First-principles data

We ran r²SCAN+rVV10 on W_5 supported on adsorbate-free hexagonal-phase La$_2$O$_3$(0001) (non-reacted adsorption configuration) (remark: this method missed its lab check; the flat form isn't level) and found that its relative energy of the upright or heaped isomer with respect to the flat-lying isomer is -0.57 eV.
When Mn_5 on unpassivated Si(100) p(2×2) (buckled-dimer reconstruction) (non-reacted adsorption configuration) is calculated with GGA-PBEsol (remark: the same calculation in r2SCAN+rVV10 missed its lab check; an atom lies within the surface; may include a change of the surface itself; the flat form isn't level), the relative energy of the upright or heaped isomer with respect to the flat-lying isomer is 0.11 eV.
When a supported Zn_4 cluster on bare NiAl(110) (non-reacted adsorption configuration) is calculated with r²SCAN+rVV10 (remark: this method missed its lab check; a larger cell may hold a lower, longer shape), the relative energy of the upright or heaped isomer with respect to the flat-lying isomer is 0.58 eV.
We ran GGA-PBEsol on a cluster of 5 Fe atoms on a WS$_2$ monolayer (non-reacted adsorption configuration) (remark: the same calculation in r2SCAN+rVV10 missed its lab check; the flat form isn't level) and found that its relative energy of the upright or heaped isomer with respect to the flat-lying isomer is -0.79 eV.